At the r2SCAN+D3(BJ) level, SnPtSe4 (No. 164) shows an a-axis lattice constant of 3.769 Å and a unit-cell edge length c of 11.58 Å. At the GGA-PBE level, CuInSe2 (No. 31) shows an a-axis lattice constant of 4.192 Å, a lattice constant b of 8.368 Å, a unit-cell edge length c of 5.843 Å, a D_calc of 5.449 g/cm^3, an average nearest-neighbour interatomic distance of 2.489 Å and a minimum interatomic distance of 2.428 Å. As measured, CuInSe2 (chalcopyrite, I-42d) has a density of 5.77 g/cm³. According to GGA-PBEsol, Li3Bi (No. 194) has an a-axis lattice constant of 4.764 Å and a unit-cell edge length c of 8.466 Å. At the GGA-PBEsol level, L12 AgPt3 shows an a-axis lattice constant of 3.939 Å, a D_calc of 18.84 g/cm^3, an average nearest-neighbour interatomic distance of 2.785 Å and a minimum interatomic distance of 2.785 Å. In the lab, it shows a = 3.9 Å (AuCu3 I type (L1_2)). At the GGA-PBEsol level, AuZnP3 (No. 12) shows an a-axis lattice constant of 5.969 Å, a lattice constant b of 14.74 Å, a unit-cell edge length c of 4.612 Å and a conventional unit-cell parameter β of 117.8 degrees. At the GGA-PBE level, a titanium atom occupying a tungsten lattice site in WMn2Sn (No. 225) (doped with 25% titanium) shows an a-axis lattice constant of 6.099 Å, an average distance from the impurity site to the 8 nearest atoms of 2.669 Å and an atomic volume change ΔΩ/Ω_0 of 0.214 %. According to GGA-PBEsol, L21 MnCo2Ge has an a-axis lattice constant of 5.651 Å. Measurements on it find a = 5.748 Å. According to GGA-PBEsol, InGaNAs (No. 156) has an a-axis lattice constant of 3.752 Å and a unit-cell edge length c of 6.185 Å. At the r²SCAN level, a gallium atom occupying a cadmium lattice site in wurtzite CdTe (No. 186) (doped with 12.5% gallium) shows an a-axis lattice constant of 4.644 Å, a unit-cell edge length c of 7.541 Å, an average distance from the impurity site to the 4 nearest atoms of 2.804 Å and an atomic volume change ΔΩ/Ω_0 of -0.248 %. At the GGA-PBEsol level, an aluminum atom occupying a tin lattice site (next to 1 Si and 3 Sn) in Sn2Si3 (No. 12) (1 in every 12 substituted) shows an a-axis lattice constant of 7.092 Å, a lattice constant b of 4.095 Å, a unit-cell edge length c of 17.34 Å, an average distance from the impurity site to the 4 nearest atoms of 2.547 Å and an atomic volume change ΔΩ/Ω_0 of -1.316 %. According to GGA-PBE, MgMnTe2 (No. 115) has an a-axis lattice constant of 4.520 Å and a unit-cell edge length c of 6.393 Å. At the LDA level, Mo substituting for Ta in TiTaCo6 (P4/mmm) (1 in 4) shows an a-axis lattice constant of 3.523 Å, a unit-cell edge length c of 7.023 Å, an average distance from the impurity site to the 12 nearest atoms of 2.476 Å and an atomic volume change ΔΩ/Ω_0 of -0.526 %. According to r²SCAN, an indium atom occupying a silver lattice site in B11 TiAg (doped with 25% indium) has an a-axis lattice constant of 2.952 Å, a unit-cell edge length c of 8.107 Å, an average distance from the impurity site to the 12 nearest atoms of 2.964 Å and an atomic volume change ΔΩ/Ω_0 of 3.076 %. At the r²SCAN level, a cadmium atom occupying a gallium lattice site (site 1 of 2) in Ag2Ga (No. 189) (1 in every 9 substituted) shows an a-axis lattice constant of 7.802 Å, a unit-cell edge length c of 2.888 Å, an average distance from the impurity site to the 11 nearest atoms of 2.884 Å and an atomic volume change ΔΩ/Ω_0 of 0.891 %. At the GGA-PBEsol level, a nitrogen atom occupying an oxygen lattice site (site 3 of 3) in TiRu3O8 (No. 65) (1 in every 16 substituted) shows an a-axis lattice constant of 6.593 Å, a lattice constant b of 6.591 Å, a unit-cell edge length c of 5.731 Å, an average distance from the impurity site to the 3 nearest atoms of 1.875 Å and an atomic volume change ΔΩ/Ω_0 of -0.098 %. According to GGA-PBE, Nb3TiO8 (No. 65) has an a-axis lattice constant of 6.818 Å, a lattice constant b of 6.909 Å, a unit-cell edge length c of 5.947 Å, a D_calc of 5.390 g/cm^3, an average nearest-neighbour interatomic distance of 2.011 Å and a minimum interatomic distance of 1.964 Å. At the r²SCAN level, Ge3Si2C (P3m1) shows an a-axis lattice constant of 3.687 Å and a unit-cell edge length c of 9.180 Å. At the GGA-PBE level, a tungsten atom occupying a niobium lattice site (site 1 of 2) in NaLiNb2O6 (No. 146) (1 in every 8 substituted) shows an a-axis lattice constant of 5.402 Å, a unit-cell edge length c of 13.88 Å, an average distance from the impurity site to the 3 nearest atoms of 1.914 Å and an atomic volume change ΔΩ/Ω_0 of -0.543 %. According to GGA-PBE, GaP has an a-axis lattice constant of 5.506 Å, a D_calc of 4.007 g/cm^3, an average nearest-neighbour interatomic distance of 2.384 Å and an average distance from Ga to its 4 nearest neighbors of 2.384 Å. As measured, it has a = 5.449 Å (300 K) and a density of 4130 kg/m³ (cubic -43m). At the GGA-PBE level, an arsenic atom occupying a phosphorus lattice site (next to 4 In) in In2AlP3 (No. 156) (1 in every 12 substituted) shows an a-axis lattice constant of 4.116 Å, a unit-cell edge length c of 10.10 Å, an average distance from the impurity site to the 4 nearest atoms of 2.614 Å and an atomic volume change ΔΩ/Ω_0 of 0.938 %. At the GGA-PBE level, a sodium atom occupying a hafnium lattice site in Ti2HfCN2 (No. 156) (1 in every 4 substituted) shows an a-axis lattice constant of 3.096 Å, a unit-cell edge length c of 7.623 Å, an average distance from the impurity site to the 6 nearest atoms of 2.325 Å and an atomic volume change ΔΩ/Ω_0 of -0.238 %. At the GGA-PBEsol level, InGaBAs3 (No. 156) shows an a-axis lattice constant of 3.895 Å, a unit-cell edge length c of 9.774 Å, a D_calc of 5.432 g/cm^3, an average nearest-neighbour interatomic distance of 2.305 Å and a minimum interatomic distance of 2.061 Å. According to GGA-PBEsol, In2GaAs2Sb (No. 44) has an a-axis lattice constant of 4.290 Å, a lattice constant b of 4.313 Å, a unit-cell edge length c of 18.33 Å, a D_calc of 5.592 g/cm^3, an average nearest-neighbour interatomic distance of 2.599 Å and an average distance from Ga to its 4 nearest neighbors of 2.581 Å. At the GGA-PBEsol level, a silver atom occupying a copper lattice site in CuZnS2 (No. 156) (+2% biaxial strain in the (0001) plane, 1/9 doping) shows an a-axis lattice constant of 3.741 Å, a unit-cell edge length c of 6.136 Å, an average distance from the impurity site to the 4 nearest atoms of 2.454 Å and an atomic volume change ΔΩ/Ω_0 of 0.780 %. According to GGA-PBEsol, Si3Ge2C3 (No. 42) has an a-axis lattice constant of 6.675 Å, a lattice constant b of 6.758 Å, a unit-cell edge length c of 9.385 Å, a D_calc of 4.166 g/cm^3, an average nearest-neighbour interatomic distance of 1.988 Å and a minimum interatomic distance of 1.906 Å. According to GGA-PBEsol, high-pressure rhombohedral KO3Cl has an a-axis lattice constant of 5.713 Å and a unit-cell edge length c of 8.601 Å. According to PBE+D3(BJ), W2Mo2S7Se (No. 156) has an a-axis lattice constant of 3.165 Å and a unit-cell edge length c of 24.37 Å. According to r²SCAN, a sulfur atom occupying an arsenic lattice site in B3P2As (No. 44) (1 in every 5 substituted) has an a-axis lattice constant of 3.242 Å, a lattice constant b of 9.789 Å, a unit-cell edge length c of 4.593 Å, an average distance from the impurity site to the 4 nearest atoms of 2.015 Å and an atomic volume change ΔΩ/Ω_0 of -1.132 %. At the GGA-PBEsol level, Mn2AuAl (No. 47) shows an a-axis lattice constant of 2.802 Å, a lattice constant b of 3.704 Å, a unit-cell edge length c of 5.421 Å, a D_calc of 9.855 g/cm^3, an average nearest-neighbour interatomic distance of 2.635 Å and a minimum interatomic distance of 2.586 Å. According to GGA-PBE, a lead atom occupying a tin lattice site (next to 3 Ge and 1 Si) in Si2GeSn (No. 6) (25% lead, +1.5% biaxial epitaxial strain on (010), i.e. {11-20} referred to the hexagonal parent cell) has an a-axis lattice constant of 7.239 Å, a lattice constant b of 4.112 Å, a unit-cell edge length c of 7.274 Å, an average distance from the impurity site to the 4 nearest atoms of 2.666 Å and an atomic volume change ΔΩ/Ω_0 of 0.455 %. At the GGA-PBE level, Mg substituting for Li (next to 6 Li, 3 P and 3 Sb) in Li3LaPSb (P3m1) (16.7% Mg) shows an a-axis lattice constant of 4.433 Å, a unit-cell edge length c of 7.220 Å, an average distance from the impurity site to the 12 nearest atoms of 2.924 Å and an atomic volume change ΔΩ/Ω_0 of 0.087 %. According to r²SCAN, a gallium atom occupying a lead lattice site in La4Pb3 (No. 220) (1 in every 12 substituted) has an a-axis lattice constant of 9.890 Å, an average distance from the impurity site to the 8 nearest atoms of 3.368 Å and an atomic volume change ΔΩ/Ω_0 of -1.028 %.